Crystal  Method  Result
CoAl(110) (Pm-3m) grown on Fe3Al(110) (Fm-3m)  r2SCAN+rVV10  interfacial work of separation 5.17 J m-2; minimum atom–atom distance between film and substrate 2.45 Å; Φ(CoAl) − Φ(Fe3Al) 0.147 eV
I4/mcm CoSn2(110) on Fm-3m TiN(100)  r2SCAN+rVV10  interfacial work of separation 0.936 J m-2; minimum atom–atom distance between film and substrate 2.97 Å; Φ(CoSn2) − Φ(TiN) 1.62 eV
PrOI(001) (P4/nmm) grown on BaSnO3(100) (Pm-3m)  r2SCAN+rVV10  interfacial work of separation 0.376 J m-2; minimum atom–atom distance between film and substrate 3.26 Å; dipole-induced potential shift at the interface -0.991 eV
Sb2AsS2(20-1) (C2/m) grown on BaMg2As2(0001) (P-3m1)  r2SCAN+rVV10  interfacial work of separation 0.598 J m-2; minimum atom–atom distance between film and substrate 2.53 Å; dipole-induced potential shift at the interface 0.463 eV
Sc2S3(001) (Fddd) grown on BaSnO3(110) (Pm-3m)  r2SCAN+rVV10  interfacial work of separation 1.35 J m-2; minimum atom–atom distance between film and substrate 2.00 Å; dipole-induced potential shift at the interface 0.733 eV
WB(001) (I41/amd) grown on Y2BiO2(103) (I4/mmm)  r2SCAN+rVV10  interfacial work of separation 1.86 J m-2; minimum atom–atom distance between film and substrate 2.11 Å; Φ(WB) − Φ(Y2BiO2) 0.896 eV
KCl(100) (Fm-3m) grown on CsH(100) (Fm-3m)  r2SCAN+rVV10  interfacial work of separation 0.343 J m-2; minimum atom–atom distance between film and substrate 3.00 Å; dipole-induced potential shift at the interface 1.22 eV
Sr3Ti2O7(001) (I4/mmm) grown on Ge(110) (Fd-3m), lattice match 2  r2SCAN+rVV10  interfacial work of separation 0.707 J m-2; minimum atom–atom distance between film and substrate 1.85 Å; dipole-induced potential shift at the interface -3.32 eV